1. ScInAl2O6 (#11): r²SCAN mean atomic volume 9.5 Å³/atom
2. CsCaSb (P4/nmm): HSE06+D3 mean atomic volume 40.4 Å³/atom